{"compound": "OH-terminated α-cristobalite SiO2(101) bearing 4.9 single Si–OH groups per square nanometer", "system": "C atom (bonded to 3 H and C) of intact adsorbed AlH3(NEtMe2), coverage = 0.61/nm2", "method": "HSE06 ΔSCF on r2SCAN+rVV10 geometries", "remark": "its lab check passed, but had no case like this", "C 1s binding energy (referenced to the vacuum level of the adsorbate-free surface, calibrated to one measured line) [eV]": 290.37}
{"compound": "adsorbate-free Ru (0001) facet", "system": "C atom (bonded to 2 H, C and Al, and to Ru of the surface; one of 2 alike) of intact adsorbed AlEt3, coverage = 0.99/nm2", "method": "RPBE ΔSCF on r2SCAN+rVV10 geometries", "remark": "its lab check passed, but had no case like this; partly dissociated, with a bond stretched by over 18%", "C 1s XPS peak position on a Fermi-referenced binding-energy scale calibrated with one measured line [eV]": 284.03}
{"compound": "hydroxylated monoclinic HfO2(-111) surface (2.3 terminal OH/nm², 2.3 bridging OH/nm²)", "system": "C atom (bonded to 2 C and Si) of intact adsorbed SiPh(OMe)3, coverage = 0.76/nm2", "method": "PBEsol ΔSCF on r2SCAN+rVV10 geometries", "remark": "its lab check passed, but had no case like this", "C 1s binding energy (referenced to the vacuum level of the adsorbate-free surface, calibrated to one measured line) [eV]": 288.89}